Calculated properties

Compound & System & Functional & Remark & Result \\
\hline
gaseous SnHEt & name: ethylhydridotin & binary-encounter-Bethe (BEB) theory on G0W0 levels//ωB97X-D3(BJ) & not checked against measurements & electron-impact ionization rate coefficient (Maxwellian electrons, kT = 2 eV) 7.4e-16 m³/s; electron-impact ionization rate coefficient (Maxwellian electrons, kT = 3 eV) 4.5e-15 m³/s; electron-impact ionization rate coefficient (Maxwellian electrons, kT = 5 eV) 2.3e-14 m³/s; electron-impact ionization rate coefficient (Maxwellian electrons, kT = 10 eV) 1e-13 m³/s \\
reaction Ir(cod)(Cp)* → Ir(cyclo[CCH2CH2CHCHCH2CH2CH])(Cp)* + H* on Ir(211) precovered with 7.7 O per nm² & 1.82 nm² cell, cod: 1,5-cyclooctadiene & harmonic transition-state theory on optB88-vdW//rev-vdW-DF2 & the same calculation in rev-vdW-DF2 missed its lab check on clean surfaces' barriers; the barrier may be too high, as the path starts above the reactants' lowest state; the barrier may be too low, as DFT didn't follow the whole path; DFT didn't follow the whole path; may be too fast, as any rise to the separated fragments isn't counted & log10 of the forward rate constant in s⁻¹ (200 °C) -2.5; log10 of the forward rate constant in s⁻¹ (300 °C) 0.2; log10 of the forward rate constant in s⁻¹ (400 °C) 2.0 \\
corundum (Al$_2$O$_3$) & Mg substitutional on Al (Mg$_{\mathrm{Al}}$), net spin 2 μB at charge +1 and 1 μB at charge 0 & hybrid DFT (HSE06) & - & transition level above valence band (+1/0) 0.29 eV; transition level below conduction band (+1/0) 7.82 eV \\
intermediate 2 of the F⁻-induced Si-Si bond cleavage of SiF$_3$-Si(OH)$_3$, a cluster model of silicon, in water & 3 further explicit waters, etchant at 1 mol/L, associative path; at this point: adduct & ωB97M-V/SMD//B3LYP-D4 & - & Si-Si Wiberg bond order (bond to the leaving group) 0.71; intrinsic atomic orbital charge on the central Si 1.68 e; intrinsic atomic orbital charge on the leaving Si 1.27 e; Si-O Wiberg bond order (new bond) 0.52 \\